First-principles data

* interface between a-Al0.9Sc0.1O1.5 and GaN: r²SCAN (remark: a learned potential made the glass) insulator density 2.88 g/cm³, insulator's optical permittivity 2.71
* interface between a-Al0.5Dy0.5O1.29N0.14 and GaN: r²SCAN (remark: a learned potential made the glass) insulator density 5.98 g/cm³, insulator's optical permittivity 3.46
* interface between a-Zr0.9Ta0.1O2.05 and GaN: r²SCAN (remark: a learned potential made the glass) insulator density 5.50 g/cm³, insulator's optical permittivity 4.39
* interface between a-Si0.8Zn0.2O1.8 and 4H-SiC: r²SCAN (remark: a learned potential made the glass) insulator density 2.58 g/cm³, insulator's optical permittivity 2.26
* interface between a-AlNbO4 and 4H-SiC: r²SCAN (remark: a learned potential made the glass) insulator density 3.38 g/cm³, insulator's optical permittivity 3.22
* interface between a-Al0.5Ta0.5O1.22N0.52 and 4H-SiC: r²SCAN (remark: a learned potential made the glass) insulator density 5.92 g/cm³, insulator's optical permittivity 4.11
* amorphous Ga0.6Si0.4O1.03N0.44 on GaN: r²SCAN (remark: a learned potential made the glass) insulator density 3.77 g/cm³, insulator's optical permittivity 3.19
* interface between a-Zn0.9Hf0.1O1.1 and GaN: r²SCAN (remark: a learned potential made the glass) insulator density 5.95 g/cm³, insulator's optical permittivity 4.16
* amorphous Al0.5Ta0.5O1.71N0.19 on 4H-SiC: r²SCAN (remark: a learned potential made the glass) insulator density 5.73 g/cm³, insulator's optical permittivity 3.68
* interface between a-HfO1.22N0.52 and GaN: r²SCAN (remark: a learned potential made the glass) insulator density 9.63 g/cm³, insulator's optical permittivity 5.17
* interface between a-MgO0.61N0.26 and 4H-SiC: r²SCAN (remark: a learned potential made the glass) insulator density 2.77 g/cm³, insulator's optical permittivity 3.71
* interface between a-Er0.5Zn0.5O0.91N0.23 and GaN: r²SCAN (remark: a learned potential made the glass) insulator density 7.44 g/cm³, insulator's optical permittivity 4.39
* interface between a-Al0.9Nb0.1O1.6 and 4H-SiC: r²SCAN (remark: a learned potential made the glass) insulator density 3.09 g/cm³, insulator's optical permittivity 2.83
* interface between a-Ho0.7Si0.3O1.65 and 4H-SiC: r²SCAN (remark: a learned potential made the glass) insulator density 6.82 g/cm³, insulator's optical permittivity 3.33
* amorphous Hf0.9Er0.1O1.95 on GaN: r²SCAN (remark: a learned potential made the glass) insulator density 9.01 g/cm³, insulator's optical permittivity 4.08
* amorphous Mg1O0.86N0.1 on GaN: r²SCAN (remark: a learned potential made the glass) insulator density 2.93 g/cm³, insulator's optical permittivity 3.14